Simulation summary

## clean W(110) surface, reaction HfI4 → HfI3* + I* at a full inhibitor layer of aniline (bound by aniline → C6H6N* + ½ H2; 2.7 per nm²), less one molecule per cell,, 1.48 nm² cell
optB88-vdW//r2SCAN+rVV10 results
remark: not checked against measurements
transition-state energy (relative to the separated reactants): -1.59 eV
activation barrier (from the adsorbed state): 0.67 eV
shift of the transition-state energy by the inhibitor (inhibited less uninhibited surface, each at its best site): 2.88 eV

## amorphous WO3 with 4.1 OH per nm² (a model of tungsten's native oxide), carrying the product of O-H* + Ru(EtCp)(NC4H4) → O-Ru(EtCp)* + pyrrole, reaction Ru(EtCp)* + H2 → RuH(EtCp)* + H* (with that H on an atom that held the fragment), 1.46 nm² cell, gas at 10 Pa
transition-state theory on rev-vdW-DF2//r2SCAN+rVV10 results
remark: not checked against measurements; includes a rearrangement of the surface; one patch of a glass that a learned potential made; the product can fall back, so it assumes a further step that takes 1 s; the reference surface relaxed to a lower form
log10 of the net rate per site in s⁻¹, ignoring competing reactions (150 °C): -17.0
log10 of the net rate per site in s⁻¹, ignoring competing reactions (250 °C): -15.7
log10 of the net rate per site in s⁻¹, ignoring competing reactions (350 °C): -14.9
log10 of the net rate per site in s⁻¹, ignoring competing reactions (450 °C): -14.2

## Si(110) bearing one H per top Si atom, paired against amorphous SiO2 with an OH coverage of 4.1 nm⁻², initial uptake of methoxo(methyl)bis(methylcyclopentadienyl)hafnium with no inhibitor, precursor at 10 Pa
transition-state theory on r2SCAN+rVV10 (no better than guessing on published processes) results
remark: this method missed its lab check on sticking probabilities; first steps on ideal surfaces, not a film's selectivity; one patch of a glass that a learned potential made; the reference surface relaxed to a lower form; the slab has a lower form; this approach missed its lab check on selectivity
log10 of the uptake rate on H-terminated Si(110) over that on SiO2 (150 °C): -18.2
log10 of the uptake rate on H-terminated Si(110) over that on SiO2 (250 °C): -15.2
log10 of the uptake rate on H-terminated Si(110) over that on SiO2 (350 °C): -12.6

## amorphous HfO2 surface bearing 6.7 OH groups per nm², Si3H8 adsorbed, 1.19 nm² cell
r2SCAN+rVV10 results
remark: not checked against measurements; one patch of a glass that a learned potential made
molecular adsorption energy (negative if bound): -0.77 eV

## AlN(0001), with NH2 on three in four of the top Al atoms and NH3 on the rest, carrying the product of Mo(MeCp)(CO)2(NO) → Mo(MeCp)(CO)(NO)* + CO, reaction Mo(MeCp)(CO)(NO)* + H2 → MoH(CO)(NO)* + MeCpH, 1.00 nm² cell, gas at 10 Pa
transition-state theory on r2SCAN+rVV10 results
remark: not checked against measurements; the adsorbed and transition states count from slightly different forms of the surface; the polar slab has an unscreened field; the reference surface relaxed to a lower form
log10 of the prefactor of the reaction from the adsorbed state in s⁻¹ (250 °C): 10.7
log10 of the rate constant of the reaction from the adsorbed state in s⁻¹ (250 °C): -2.6

## amorphous SiO2 with 4.1 OH/nm² after O-H* + Ru(cymene)(chd) → O-Ru(cymene)(chd·H)*, reaction Ru(cymene)(chd·H)* + H2 → Ru(chd·H)(H2)* + cymene (with further changes of bonds), 1.45 nm² cell
ωB97M-V//r2SCAN+rVV10 results
remark: not checked against measurements; a lower path may exist; one patch of a glass that a learned potential made; the precursor's own reaction is doubtful; the saddle covers only part of the step; the slab has a lower form
activation barrier (from the adsorbed state): 1.54 eV
transition-state energy (relative to the separated reactants): 1.35 eV

## clean Cu(111) surface, (cyclopentadienyl)tris(dimethylamido)hafnium adsorbed on a full inhibitor layer of butyltrihydroxysilane (bound by Si(nBu)(OH)3 → SiC4H11O3* + ½ H2; 5.4 per nm²), less one molecule per cell,, 1.48 nm² cell
rev-vdW-DF2//r2SCAN+rVV10 results
remark: not checked against measurements; the reference layer relaxed to a lower form
molecular adsorption energy (negative if bound): -0.50 eV

## La2O3(0001) (hexagonal, hydroxylated, 10.0 OH/nm²), reaction MoF6 → MoF5* + F*, 1.20 nm² cell, gas at 10 Pa
transition-state theory on rev-vdW-DF2//r2SCAN+rVV10 results
remark: this method missed its lab check on sticking probabilities; includes a surface proton's move; other bonds change too; the product can fall back, so it assumes a further step that takes 1 s; the slab has a lower form; the surface has many forms, and lower ones may exist
log10 of the net rate per site in s⁻¹, ignoring competing reactions (150 °C): 1.7
log10 of the net rate per site in s⁻¹, ignoring competing reactions (250 °C): 2.1
log10 of the net rate per site in s⁻¹, ignoring competing reactions (350 °C): 2.3
log10 of the net rate per site in s⁻¹, ignoring competing reactions (450 °C): 2.4